{"compound": "Ba4BiI5", "space_group": "Immm", "system": "neutral Ba vacancy (7-fold site), 30-atom cell, from the pure elements", "method": "PBEsol", "formation enthalpy [eV]": 4.23}
{"compound": "ordered AlP0.25As0.75", "space_group": "Pm, monoclinic", "system": "neutral Vac_Al (site 3 of 4), 32-atom simulation cell, with respect to the elemental phases", "method": "r²SCAN", "formation enthalpy [eV]": 4.75}